First-principles data

Ca(N₃)₂ (calcium diazide) (space group #12)
functional: DFT-r2SCAN
average volume per atom: 13.8 A^3/atom

NiSi2AsP2 (space group Imm2)
functional: DFT-r2SCAN
average volume per atom: 18.0 A^3/atom

PbPtF₈ (space group #5)
functional: DFT-r2SCAN
average volume per atom: 13.4 A^3/atom

ZrSnO₃ (space group #148)
functional: r²SCAN+rVV10
average volume per atom: 17.2 A^3/atom